Task: estimate the r2SCAN result for Ra$_{2}$PdO$_{3}$ (space group Immm).
Answer: splitting of the top two valence bands 0.34 eV

Q: What does r2SCAN+rVV10 give for C$_{22}$H$_{32}$N$_{6}$O$_{6}$ (space group P-1)?
A: The splitting of the top two valence bands is 0.21 eV.

Q: What does r2SCAN+rVV10 give for ZnInGaTeSe$_{3}$ (space group P1)?
A: The splitting of the top two valence bands is 0.10 eV.

Q: What does r2SCAN+rVV10 give for C$_{5}$H$_{6}$N$_{2}$OS (space group P2$_{1}$/c)?
A: The splitting of the top two valence bands is 0.00 eV.

Q: What does r2SCAN+rVV10 give for SrTeSe$_{2}$ (space group Cmc2$_{1}$)?
A: The splitting of the top two valence bands is 0.67 eV.

Task: estimate the r2SCAN+rVV10 result for Cd$_{2}$PbSb$_{2}$ (space group P-3m1).
Answer: splitting of the top two valence bands 0.06 eV

Task: estimate the r2SCAN+rVV10 result for CH2O2·HF (space group Pnma).
Answer: splitting of the top two valence bands 0.00 eV

Task: estimate the r2SCAN+rVV10 result for Sr$_{5}$Sb$_{2}$O$_{2}$ (space group Ima2).
Answer: splitting of the top two valence bands 0.02 eV

Task: estimate the r2SCAN+rVV10 result for RbKPb$_{2}$Sb$_{2}$ (space group P3m1).
Answer: splitting of the top two valence bands 0.52 eV

Q: What does r2SCAN give for Rb$_{2}$OsF$_{8}$ (space group Imm2)?
A: The splitting of the top two valence bands is 2.18 eV.

Q: What does r2SCAN+rVV10 give for C$_{2}$HCsN$_{8}$ (space group Pc)?
A: The splitting of the top two valence bands is 0.00 eV.

Q: What does r2SCAN+rVV10 give for ordered Hg$_{0.5}$Zn$_{0.5}$Se (space group Pmn2$_{1}$)?
A: The splitting of the top two valence bands is 0.19 eV.

Task: estimate the r2SCAN result for xenotime YPO4 (space group I41/amd).
Answer: splitting of the top two valence bands 0.07 eV

Q: What does r2SCAN give for NaCO2Br (space group C2/m)?
A: The splitting of the top two valence bands is 0.00 eV.

Task: estimate the r2SCAN result for Cu8SiSe6 (space group Pmn21).
Answer: splitting of the top two valence bands 0.06 eV

Q: What does r2SCAN give for RbBO2 (space group R-3c)?
A: The splitting of the top two valence bands is 0.00 eV.